compound  symmetry  system  method  remark  result  experiment
AlAuS2  P63/mmc  -  PET-OMat-S (machine-learned potential)  -  bulk modulus 76 GPa  -
Mg2STe  I-42d  -  PET-OMat-S (machine-learned potential)  -  volume 28.2 Å³ per atom  -
AgGdO2  R-3m  -  DD-RSH-CAM  -  largest spin moment on one atom 6.985 μB  -
Pt2NbMg  P4/mmm  -  HSE  -  bulk modulus 176 GPa  -
ZrHfCa2Sb4  P2/m  -  GGA-PBEsol  -  formation energy -0.80 eV per atom  -
Ga2SSeTe  Cm  -  GGA-PBEsol  -  lowest optical phonon at the zone centre (negative if imaginary) 45.64 cm⁻¹  -
NiPt5Fe2  I4/mmm  -3.6% biaxial strain in the (001) plane  r²SCAN  -  volume 13.7 Å³ per atom  -
HfGa2  P6/mmm  -  rev-vdW-DF2  -  density of states within about 0.2 eV of the Fermi level 0.170 states/eV per atom; mean Fermi velocity 4.950 10⁵ m/s  -
AgHS  Aem2  +0.75% equibiaxial strain in (100)  HSE06+D3  -  lattice constant a 4.662 Å; lattice constant b 7.630 Å; lattice constant c 6.467 Å; density 4.070 g/cm³; mean distance to the nearest neighbour 1.689 Å; shortest distance from Ag to its first shell of neighbours 2.370 Å  -
Zn2NbZr3  P4/mmm  -  GGA-PBEsol  -  resistivity at 300 K 40.9 μΩ cm  -
CsSiH2  C2  -  r²SCAN  -  static dielectric constant 5.4  -
ScAg2Sb  P4/mmm  -  rev-vdW-DF2  -  density of states within about 0.2 eV of the Fermi level 0.345 states/eV per atom; mean Fermi velocity 5.389 10⁵ m/s  -
Zn2CdO3  Imm2  -  GGA-PBEsol  -  lowest optical phonon at the zone centre (negative if imaginary) 75.38 cm⁻¹  -
Mg2CaN2O8  P-3  -  r²SCAN  -  lowest optical phonon at the zone centre (negative if imaginary) -155.8 cm⁻¹; mean electronic relative permittivity 2.567; long-wavelength refractive index (mean over directions) 1.602; birefringence (extraordinary less ordinary index) -0.003  -
2H-WS2  P63/mmc  +1.5% biaxial strain in the (0001) plane  GFN1-xTB (tight binding)  doubtful: it relaxed to a cell whose proportions differ from the given one's by over 8%  calculated smallest direct gap 1.907 eV  unstrained WS2 (P63/mmc): smallest direct gap 1.98 eV (300 K, A exciton transition energy, exciton binding not added)
PbB2Se2S2  C2  -  GGA-PBEsol  -  formation energy -0.36 eV per atom  -